Simulation summary

orthorhombic lanthanum lutetium oxide LaLu3O6 (Pmn21, No. 31), (100) in-plane biaxial strain of +2%; r2SCAN; largest O–ligand distance in the first coordination shell 3.014 Å; out-of-plane strain normal to (100) -1.116 %
TeO2 (C2), at 4.5 GPa; PBEsol; largest O–ligand distance in the first coordination shell 2.002 Å; dilatation ΔV/V -9.582 %
epsilon-MoO3, (001) in-plane biaxial strain of +3%; r2SCAN+rVV10; largest O–ligand distance in the first coordination shell 1.980 Å; out-of-plane strain normal to (001) -3.844 %
B-type Sc2O3 (C2/m, No. 12), under uniaxial strain of -0.75% in the [001] direction; r2SCAN; largest O–ligand distance in the first coordination shell 2.517 Å; mean lateral strain ε_lat 0.212 %